crystal; symmetry; system; method; result
Rb3Ag3As2; R-3m; -; r2SCAN+rVV10; volume 29 Å³/atom
Al2MoO6; P42/mnm; -; r2SCAN+U; calculated band gap 1.5 eV
CsTaSBr4; C2; wavelength: 589; HSE06 with independent particles; "absorption coefficient at 589 nm on HSE06's bands 0 per μm; electronic permittivity by independent particles on HSE06's bands 3.88; Abbe number on HSE06's bands 14.3"
Ti3W; P21/m; (001) surface; r²SCAN; surface energy 1.7 J/m2